Simulation summary

Within transition-state theory on HSE06-D3(BJ)//r2SCAN+rVV10, the etch step (*N)2SnF2 + HCl(g) → (*N)SnClF2 + *NH (HCl breaking the Sn-N back bond; once the site has reacted with 1 HF; Sn in place of the reacting Si atom; the site also has a dative bond to *NH2) on β-Si3N4(0001) slab capped with 6.0 NH2/nm² and 6.0 NH/nm² (1.50 nm² surface cell) (remark: r2SCAN+rVV10 missed its lab check on barriers; a higher saddle may lie on the way) is found to have a log₁₀ of the barrier-crossing rate (s⁻¹ per free site) from the gas phase at 250 °C and 1 Torr of -17.0 and a log₁₀ of the barrier-crossing rate (s⁻¹ per free site) from the gas phase at 600 °C and 1 Torr of -9.4.

an isolated pair of neutral Ge and Os atoms (lowest electronic state found, relative to the separate atoms) was studied in scalar-relativistic CCSD(T) (remark: not checked against measurements; lacks spin-orbit coupling, which matters here), where its interaction energy ΔE_int at 1 Å equals 181.0 eV, its interaction energy ΔE_int at 1.1 Å equals 113.3 eV, its interaction energy ΔE_int at 1.2 Å equals 71.25 eV, its interaction energy ΔE_int at 1.4 Å equals 27.25 eV, its interaction energy ΔE_int at 1.5 Å equals 15.64 eV and its interaction energy ΔE_int at 1.6 Å equals 8.125 eV.

Within DFT (r2SCAN), the Al vacancy at the threading edge (a-type) dislocation in AlN (#186) (Burgers vector 1/3⟨11-20⟩, line along [0001], glide plane (1-100), core structure: 4 ring, one defect per 10.0 Å of line) (remark: this method missed its lab check in Si; may include the metastable core's own relaxation) is found to have an Eb to the dislocation (Eb > 0 attractive), EF at midgap, q_core = -1, q_bulk = -2 of 4.42 eV, a segregation energy to the dislocation for charge state +1, sign chosen so that positive means attraction of 6.03 eV, a segregation energy to the dislocation for charge state 0, sign chosen so that positive means attraction of 4.70 eV, a segregation energy to the dislocation for charge state -1, sign chosen so that positive means attraction of 4.98 eV, a segregation energy to the dislocation for charge state -2, sign chosen so that positive means attraction of 4.65 eV and a segregation energy to the dislocation for charge state -3, sign chosen so that positive means attraction of 4.07 eV.

Within RPBE on rescaled r2SCAN geometries, one He atom captured by the Cu monovacancy in CuAl2 (#140) (He next to 10 Al and 3 Cu, one Al atom moved from its own site to a site of Cu, including the vacancy's formation, He taken from He gas, removed Cu referred to the pure element) (remark: not checked against measurements) is found to have a solution energy without ZPE correction of 2.65 eV and a heat of solution with the ZPE correction calculated in r2SCAN of 2.72 eV.

Within HSE06 (partly with r2SCAN force constants) + T-matrix and Boltzmann transport, Mo on C's site in 4H-SiC (P63mc) (4H polytype, hexagonal (h) C site, charge +2, Mo relaxed off the site, like an interstitial beside a vacancy, no free-carrier scattering, 1e20 defects/cm³, averaged over directions) (remark: the same calculation in r2SCAN missed its lab check on dopants that give free carriers; the defect's scattering is probably a little low; from a small supercell, whose images affect the defect strongly) is found to have a reduction in lattice thermal conductivity at 300 K of 73 % and an added lattice thermal resistivity Δ(1/κL) at 300 K of 5.8 m K/kW.

the aqueous-phase reaction between H2O2 and SiH(GeH3)(SiH3)2 forming H2O and Si(OH)(GeH3)(SiH3)2 (purely implicit solvation in pure water, undissociated molecules at 1 M) was studied in PBE0-D3(BJ)/SMD//B3LYP-D4 (remark: checked against only a few measurements), where its ΔG_rxn at 25 °C equals -386.8 kJ mol⁻¹.

Ti(HF)(NH)F3 on the N/Ti-terminated (100) surface of TiN was studied in optB88-vdW//rev-vdW-DF2 (remark: the same calculation in rev-vdW-DF2 missed its lab check; some starts fell apart, so it may be short-lived), where its ΔEf [Ti(s), HF(g), NH3(g), H2(g) reference] equals -8.47 eV.

Within DFT (r2SCAN), InGaZnO4 (R3m) with Sb on 11.1% of the Zn sites (1.4×10²¹ cm⁻³) (crystal with Ga and Zn in separate layers, periodic array of neutral dopants, at the undoped r2SCAN lattice, no spin-orbit coupling) (remark: the same calculation in HSE06 missed its lab check) is found to have an optical effective mass along the c axis (undoped host, rigid bands, same electron concentration) of 0.519 m0 and a m*_opt ⊥ c (undoped host, rigid bands, same n) of 0.444 m0.

[Au(C2H9N2)(OH)]+ in aqueous media (linear, singlet, ligand bound by 1 amine N, protonated at amine N; ligand, in any protonation state: ethylenediamine) was studied in B3LYP-D4/C-PCM with no outer waters, where its maximum harmonic vibrational wavenumber equals 3785 cm^-1.

Within rev-vdW-DF2, P in place of one Ni atom 5.2 Å below the ferromagnetic Ni(100) surface (remark: this method missed its lab check on pure metals) is found to have a ΔE for host + PH3(g) → host with P replacing one Ni + 3/2 H2(g) + Ni(s, ferromagnetic) of -1.31 eV.

The reaction O-Sn(NMe2)3* + NH3 → O-Sn(NH2)(NMe2)2* + HNMe2 (co-reactant's ligand exchange; following O-H* + Sn(NMe2)4 → O-Sn(NMe2)3* + HNMe2; the grafted Sn is bonded to one O of the surface) on low-cristobalite SiO2(101) with 4.9 single silanol groups per square nanometre (1.63 nm² surface cell) was studied in transition-state theory on ωB97M-V//r2SCAN+rVV10 with a CCSD(T) cluster correction (remark: r2SCAN+rVV10 missed its lab check on barriers; the products lie above the transition state), where its log10(k/s⁻¹) from the adsorbed state at 300 °C equals 7.5 and its log10(k/s⁻¹) from the adsorbed state at 400 °C equals 8.1.

An O atom (neighbours Ga at 1.87 Å (which has 4 O), In at 2.04 Å (4 O), In at 2.20 Å (4 O); 2.53 Å from the defect) at an O vacancy (charge 0; the missing O was bonded to 3 In; nearest metals In at 1.8 Å, In at 2.0 Å, In at 2.0 Å, Ga at 3.2 Å and In at 3.6 Å) in amorphous In-Ga-O with In:Ga = 1:1 was studied in LAK on r2SCAN geometries (remark: such values missed their lab check; a learned potential made the glass), where its oxygen-17 quadrupolar coupling C_Q equals 5.35 MHz and its asymmetry parameter η of the electric field gradient tensor equals 0.09.